{"compound": "Sc6Bi2SbS3", "space_group": "C2/m", "system": "+1.6% uniaxial strain along [010]", "method": "PBEsol", "lowest zone-center optical phonon frequency (negative if imaginary) [cm^-1]": 69.99}
{"compound": "tetragonal Cu2MgSiTe4", "space_group": "I-4", "method": "PBEsol", "lowest zone-center optical phonon frequency (negative if imaginary) [cm^-1]": 49.45}